Computed values

Calculations on the (11-20) surface of Nb10Ge7 (P-31m) (7.8 Å film) with HSE yield a calculated band gap of 0.00 eV. With HSE, we obtain for the (110) surface of Cs2KCrBr6 (Fm-3m) (15.7 Å film) a calculated band gap of 2.74 eV. With r²SCAN+SOC, we obtain for the Sc4RhGa3(110) surface (P4/mmm) (9.3 Å thick film) a calculated band gap of 0.00 eV. Calculations on Cs2TaBr3ClI2 (Fmm2) with HSE12s (remark: doubtful: a missing or small moment may come from starting with too little spin, or none) yield a calculated band gap of 0.00 eV. Calculations on Hf2Ta2S3Se5 (Pm) with rMS-RPBEl yield a calculated band gap of 0.00 eV. With HSEsol, we obtain for a (10-10) thin film of CaMgAu2 (ca. 9 Å thick, in the ordered crystal's own setting) a calculated band gap of 0.00 eV. With HSE, we obtain for Gd2BiO2 (I4/mmm) a calculated band gap of 0.00 eV. Calculations on TiPtSi2 (Pmn21) with HISS+SOC yield a calculated band gap of 0.00 eV. Calculations on As9Se2S4 (P-1) with HSE06+D3(BJ) yield a calculated band gap of 0.00 eV. Calculations on Mo3WS8 (Imm2) with HISS+SOC yield a calculated band gap of 1.44 eV. With HSE, we obtain for a (11-20) film of PtNiO2 (about 7 Å thick (on the ordered crystal's own axes), with Co for the outermost Ni) a calculated band gap of 0.00 eV. With HSE, we obtain for RuBiO4 (Cmcm) a calculated band gap of 0.00 eV. With HISS+SOC, we obtain for the Sc2Pt2Ga(100) surface (Immm) (6.3 Å thick film) a calculated band gap of 0.00 eV. Calculations on Co3Al (I4/mmm) with PBEsol+DMFT yield a calculated band gap of 0.00 eV. With r²SCAN, we obtain for CdGa2GeN4 (I-42m) a calculated band gap of 1.59 eV. With HSE06+D3(BJ), we obtain for WMo4S4Se6 (Cm) a calculated band gap of 1.45 eV.